Simulation summary

Formula & Case & Functional & Remark & Out-of-plane strain in the film's middle (relative to the bulk at the same in-plane lattice) [%] & Mean out-of-plane polar cation-anion offset in the bulk [Å] \\
\hline
polar tetragonal (P4mm) BaTiO3(001) slab between the (001) faces of two short-circuited iron electrodes & 16 cation planes thick, ending in TiO2 below and BaO above, bcc Fe strained to fit the film, abrupt single-domain model, polarized away from the top interface, reached by spontaneous reversal from the opposite polarity & r2SCAN+rVV10 & not checked against measurements & -0.2 & 0.14 \\